r2SCAN+DMFT at 600 K with no U on the anions, paramagnetic, from the conductivity under 0.5 eV run on MgV2N3 (R-3m), double counting: following, bands: r2scan, kelvin: 600, wavelength: 5000 finished: plasma energy of the conductivity under 0.5 eV by DMFT = 2.67 eV
r2SCAN+DMFT at 600 K with a fixed double counting, paramagnetic, from the conductivity under 0.5 eV run on YMn2H (C2/m), double counting: fixed, bands: r2scan, kelvin: 600, wavelength: 5000 finished: plasma energy of the conductivity under 0.5 eV by DMFT = 3.54 eV
r2SCAN+DMFT at 600 K with a fixed double counting, paramagnetic, from the conductivity under 0.5 eV run on ErCoB4 (Pbam), double counting: fixed, bands: r2scan, kelvin: 600, wavelength: 5000 finished: plasma energy of the conductivity under 0.5 eV by DMFT = 3.12 eV
r2SCAN+DMFT at 600 K with no U on the anions, paramagnetic, from the conductivity under 0.5 eV run on Sr2TiO3 (Immm), double counting: following, bands: r2scan, kelvin: 600, wavelength: 633 finished: plasma energy of the conductivity under 0.5 eV by DMFT = 1.69 eV